polar Pca2₁ phase of Hf0.5Zr0.5O2 with 9.38 cat.% Sc and 9.38 cat.% V, zero pressure, one Hf13Zr13Sc3V3O64 SQS by DFT (PBEsol) (remark: not checked against measurements) → mean optical permittivity 5.66
non-crystalline Ga-Zn oxide of metal composition Ga:Zn = 2:1, Zn atom (with a share of the trapped electrons; neighbours O at 1.99, 2.00 and 2.06 Å; nearest metal Ga at 2.56 Å; 4.32 Å from the defect) at interstitial H (charge -1; as a hydroxyl; nearest metals Ga at 2.4 Å, Ga at 2.4 Å, Ga at 2.7 Å, Zn at 2.8 Å and Ga at 3.1 Å) by HSE06 ΔSCF on r2SCAN geometries (remark: not checked against measurements; a learned potential made the glass; metals trap two of the electrons; includes a lasting rearrangement of the glass; without the cell's charged background, about 0.2 eV higher per unit of positive charge) → core-level Zn 2p binding-energy shift (relative to its element's mean in the defect-free film) -0.40 eV
wurtzite GaN, Al(Ga)-N(i) complex, charge +1, Cs symmetry, local vibrational mode: the highest of 6, mainly a stretch of N-N by r2SCAN meta-GGA → harmonic wavenumber 1504 cm-1, harmonic wavenumber (¹⁵N in place of ¹⁴N at the defect's N) 1478 cm-1, harmonic wavenumber (¹⁵N in place of ¹⁴N at an N 1.27 Å from the defect's N) 1479 cm-1
zinc-blende SiGe (F-43m), interstitial vanadium (V, which isn't a vacancy), an ordered alloy, charge +1, spin 2, about Td symmetry, nucleus: V with 4 Si at 2.51 Å and 6 Ge at 2.80 to 2.82 Å, part of the defect and with the most spin by HSE06 hybrid DFT (remark: not checked against measurements; the ground state is unsure; a mean over unlike nuclei or directions) → quadrupole coupling eQVzz/h of ⁵¹V 0.00 MHz
amorphous In-Ga-Zn-O (In:Ga:Zn = 2:1:3), H atom (neighbours In at 1.79 Å (which has 4 O), In at 2.31 Å (5 O); nearest O at 2.43 and 2.63 Å) at an O vacancy holding one H (charge +1; as H on metal; the missing O was bonded to 3 In and 1 Zn; nearest metals In at 2.0 Å, Zn at 2.3 Å, In at 2.4 Å, In at 2.5 Å and Zn at 2.8 Å) by r2SCAN meta-GGA (remark: such values missed their lab check, which had only other elements; a learned potential made the glass) → quadrupole coupling C_Q of ²H 0.047 MHz, field-gradient asymmetry η 0.21
HO2⁻-mediated oxidation of the Si-Si bond of SiF3-Si(GeH3)3 (cluster model for SiGe) in water, reactants plus 3 explicit H2O, etchant conc. 1 M, multistep oxidative route by ωB97M-V/SMD//B3LYP-D4 (remark: this method missed its lab check; no saddle was found, so a constrained structure stands in for it) → Gibbs energy of the first transition state relative to the separated reactants (Si-O forms, 25 °C) 27.6 kJ/mol
SiH2Cl2 adsorbed on the CH3-precovered, Si-terminated C54-TiSi2(111) surface (10.3 CH3/nm²), cell cross-section 1.36 nm^2 by optB88-vdW//rev-vdW-DF2 (remark: the same calculation in rev-vdW-DF2 missed its lab check on clean surfaces; the surface itself rearranges; the layer rearranges into a lower form than its reference; an adsorbed state may be short-lived; the layer has a lower arrangement that the search missed; may include a further rebuilding of the surface) → adsorption energy (negative if bound) -0.37 eV
amorphous In-Ga oxide (In:Ga = 1:2), In atom (bonded to 6 O; 4.00 Å from the defect) at an O vacancy holding one H (charge -1; as H on metal; the missing O was bonded to 1 In and 2 Ga; nearest metals Ga at 1.7 Å, Ga at 1.9 Å, In at 2.2 Å, In at 3.2 Å and Ga at 3.5 Å) by HSE06 on r2SCAN geometries (remark: such values missed their lab check, which had only other elements; a learned potential made the glass; the structure isn't a minimum in HSE06; metals trap two of the electrons, and in HSE06 such forms are almost never as stable as charge +1) → quadrupole coupling C_Q of ¹¹⁵In 127 MHz
α-quartz SiO2(10-10) with 7.6 vicinal silanols per nm², reaction O-H* + Si2Cl6 → O-Si(SiCl3)Cl2* + HCl (first ligand exchange; SiCl3 = trichlorosilyl), slab area 1.31 nm² per cell by HSE06-D3(BJ)//r2SCAN+rVV10 (remark: r2SCAN+rVV10 missed its lab check on barriers) → activation barrier (from the adsorbed state) 0.69 eV, transition-state energy (relative to the separated reactants) 0.05 eV, reverse barrier (from the adsorbed products) 0.47 eV, overall barrier (largest rise from any state to a later one, desorption included) 0.69 eV
LaF3(0001), ligand transfer F* + AlCl3 → Cl* + AlFCl2, which hands Cl to a top La atom (originally bonded to 9 F), 1.33 nm^2 surface supercell by ωB97M-V//r2SCAN+rVV10 (remark: not checked against measurements) → adsorption energy before reaction (negative if bound) -2.31 eV, reaction energy (from the separated reactants to the separated products) -0.45 eV, reaction energy (from the separated reactants to the adsorbed products, before desorption) -2.91 eV, desorption energy of the gaseous product 2.46 eV
third transition state in the aqueous cleavage of the Ge-Ge bond of Ge(GeH3)(OH)2-GeH3 (a cluster model of germanium) by OH⁻, 4 further explicit waters, etchant at 1 mol/L, associative path; at this point: H transfer by B3LYP-D4/C-PCM → Ge-Ge distance (bond to the leaving group) 4.137 Å, magnitude of the imaginary frequency 1401 cm-1
F-covered AlN(0001) (3 F per 4 topmost Al), surface F atom (bonded to Al, and to Zr of the adsorbate; 0.1 Å below the adsorbate-free surface's top heavy atom; one of 2 alike) beside intact adsorbed ZrCl4, coverage 1.00 × 10¹⁴ cm⁻² by r2SCAN+rVV10 (remark: the slab has an unscreened polarization field; a bond of the surface opens) → bond length F-Al 1.72 Å, bond length F-Zr (to the adsorbate) 2.14 Å